* amorphous oxide with a metal composition of In:Ga:Zn = 4:1:1, Ga atom (neighbours O at 1.83, 1.90 and 1.94 Å; nearest metal In at 2.66 Å; 3.15 Å from the defect) with the most spin in its sphere at an O vacancy holding one H (charge 0; as H on metal; the missing O was bonded to 3 In; nearest metals In at 1.9 Å, In at 2.3 Å, In at 2.8 Å, In at 3.1 Å and Ga at 3.1 Å): r²SCAN (remark: not checked against measurements; a learned potential made the glass; the structure isn't a minimum in HSE06; this method's Ga and In couplings were 30 to 70% too small in two measured radicals; the isotropic part lacks core polarization; this form is never the stable one in HSE06) isotropic hyperfine parameter for ⁶⁹Ga 989 MHz, ⁶⁹Ga principal HFCC (smallest in magnitude) 934 MHz, principal ⁶⁹Ga hyperfine coupling constant of intermediate magnitude 944 MHz, largest-magnitude principal value of the ⁶⁹Ga hyperfine tensor 1088 MHz